First-principles data

When gaseous FeF(CO)4 (name: tetracarbonylfluoroiron) is calculated with ωB97X-D3(BJ), the widest C–Fe–F angle is 161 degrees.
We ran ωB97X-D3(BJ) on gaseous FeF2(CO)3 (name: tricarbonyldifluoroiron) and found that its widest C–Fe–F angle is 102 degrees and its F–Fe–F interatomic angle is 157 degrees.
We ran ωB97X-D3(BJ) on gaseous FeF2(CO)3⁺ (sextet, cation of: tricarbonyldifluoroiron) (remark: a ground state's spin is unsure) and found that its widest C–Fe–F angle is 118 degrees and its F–Fe–F interatomic angle is 127 degrees.